DFT results

| Compound | Space group | System | Functional | Result |
|---|---|---|---|---|
| W2MoSi6(100) | C2/m | film 5.9 angstroms in thickness | rev-vdW-DF2 | work function 5.1 eV |
| elemental silicon-XII(10-11) | - | 10.5 Å thick hydrogen-passivated film | DFT (PBE) | electron affinity 3.9 eV |
| ordered Sc0.6Ga0.4N(110) | I4/mmm | film 8.8 angstroms in thickness | DFT (PBEsol) | ionization potential 3.9 eV |
| potassium yttrium tetrafluoride(11-20) | R-3m | film 4.0 angstroms in thickness | HSE06@PBE | electron affinity 1.0 eV |